Calculated properties

Crystal	Space group	System	Method	Remark	Result
ZrTa2Ru3	P4/mmm	-	HSE12s	-	calculated bandgap energy 0.00 eV
ScGaAl2N4 (scandium gallium aluminum nitride)	Cmmm, no. 65	-	r²SCAN	-	longest Al–neighbour distance in the first coordination sphere 2.115 Å
calcium thioaluminate	I422, no. 97	-	PET-OMAD-S (machine-learned potential)	-	modulus of rigidity (Hill average) 24.65 GPa; Hill-averaged Young's modulus 61.79 GPa; second-order elastic constant C11 58.14 GPa; second-order elastic constant C12 28.99 GPa; second-order elastic constant C13 20.17 GPa; second-order elastic constant C33 139.2 GPa
Na2Te5 (sodium telluride)	C2/m, no. 12	-	PET-OMAD-S (machine-learned potential)	doubtful: it relaxed to a cell whose proportions differ from the given one's by over 8%	mean atomic volume 32.3 Å^3/atom
Be2Hg4TeSe5	Cm	-3% biaxial strain in the (001) plane	HSE06	-	longest Te–neighbour distance in the first coordination sphere 2.753 Å; out-of-plane strain normal to (001) 2.058 %
Au2MgS4Si	Pmn21, no. 31	-	GGA-PBEsol	-	modulus of rigidity (Hill average) 15.61 GPa; Hill-averaged Young's modulus 41.32 GPa; ν_VRH 0.323; polycrystalline longitudinal sound velocity 3.230 km s⁻¹; aggregate shear-wave velocity V_S 1.651 km s⁻¹
ZnInNO	Pmc21	-	LDA	-	mean atomic volume 13.3 Å^3/atom
RbTlSe (rubidium thallium selenide)	R3m, no. 160	-	HSE06	-	calculated lowest direct bandgap 2.257 eV; hole effective mass (harmonic mean over directions) 0.914 m0; modulus of rigidity (Hill average) 6.14 GPa; Hill-averaged Young's modulus 15.96 GPa; second-order elastic constant C11 19.80 GPa; second-order elastic constant C12 7.75 GPa